Simulation summary

Formula; Symmetry; Case; Method; Remark; Result
hexagonal SrIn2As2; P63/mmc; uniaxially strained by -1.2% along [11-20]; GGA-PBEsol; -; "strain energy 1.037 meV/atom; uniaxial stress (tension positive) -0.966 GPa"
hexagonal Ti2InC; P63/mmc; P = 9 GPa; GGA-PBEsol; without LO-TO splitting; highest phonon wavenumber at q = 0 (without LO–TO splitting) 688 cm-1
BiCl3; -; sheet, -0.8% uniaxial strain in its plane, at right angles to a shortest lattice vector; revPBE; -; electron affinity χ 4.27 eV
orthorhombic TiMoSi4; Amm2; -; GGA-PBE; doubtful: it includes the strain energy of another functional's geometry; heat of formation -0.30 eV/atom
T2-MgAl2C2; P-3m1; ε_biax = +1.2% in the (0001) plane; GGA-PBEsol; -; (0001) out-of-plane strain -0.510 %
HfZrGe2O8; I-4m2; -; r2SCAN+rVV10; doubtful: it includes the strain energy of another functional's geometry; heat of formation -2.89 eV/atom
MnNiF4; Cmmm; -; GGA-PBEsol; -; "cell length a 6.673 Å; unit cell dimension b 6.723 Å; lattice parameter c 3.147 Å; calculated density 4.461 g/cm³; mean distance to the closest neighbouring atom 2.017 Å"
NbP; P63/mmc; started as wurtzite; PET-OMat-S (machine-learned potential); -; mean atomic volume 19.6 Å^3/atom